{"compound": "Zn2Sn2SSe2Te", "space_group": "No. 25", "method": "r²SCAN", "volume per atom [Å3/atom]": 23.5}
{"compound": "Ga2TeS4", "space_group": "No. 12", "method": "rVV10", "volume per atom [Å3/atom]": 24.2}
{"compound": "CuAu-ordered GaAlN2", "method": "r²SCAN+D3(BJ)", "volume per atom [Å3/atom]": 10.8}
{"compound": "RbSnH2", "space_group": "No. 5", "method": "r²SCAN", "mass density [g/cc]": 2.917, "mean nearest-neighbor separation [angstrom]": 2.074, "unit-cell parameter a [angstrom]": 12.75, "length of lattice vector b [angstrom]": 5.536, "unit cell dimension c [angstrom]": 8.749, "β (conventional cell) [deg]": 130.5}
{"compound": "Fr2RhF5", "space_group": "No. 123", "system": "-3% equibiaxial strain in (001)", "method": "r²SCAN", "unit-cell parameter a [angstrom]": 6.553, "unit cell dimension c [angstrom]": 4.101, "mass density [g/cc]": 6.072, "mean nearest-neighbor separation [angstrom]": 2.269, "shortest bond length from Rh to its first coordination sphere [angstrom]": 1.975, "longest Rh–X distance (X = first-shell neighbor) [angstrom]": 2.050}
{"compound": "Ca4Pd4ZnAg", "space_group": "No. 12", "method": "HSE06", "volume per atom [Å3/atom]": 22.0}
{"compound": "Cd3Hg2Se4Te", "space_group": "No. 8", "method": "Stillinger-Weber (force field)", "bulk modulus B0 [GPa]": 50}
{"compound": "W2NbS3Se3", "space_group": "Cm", "method": "LDA", "calculated electronic band gap [eV]": 0.00}
{"compound": "AuIn", "space_group": "P63/mmc", "method": "HSE06", "mean density of states in a window of roughly ±0.2 eV centred on EF [states/eV per atom]": 0.369, "avg. Fermi velocity vF [10⁵ m/s]": 11.76}
{"compound": "Na2NiBr5", "space_group": "No. 107", "method": "r²SCAN", "remark": "doubtful: it relaxed to a cell whose proportions differ from the given one's by over 8%", "volume per atom [Å3/atom]": 30.9}
{"compound": "LaFeGe", "space_group": "No. 109", "method": "PBEsol", "remark": "not the ground state", "polycrystalline shear wave velocity [km s⁻¹]": 2.045, "elastic-constant Debye temperature TD [K]": 248.7}
{"compound": "Rb2SrIn", "space_group": "No. 123", "method": "PET-OMat-S (machine-learned potential)", "volume per atom [Å3/atom]": 56.4}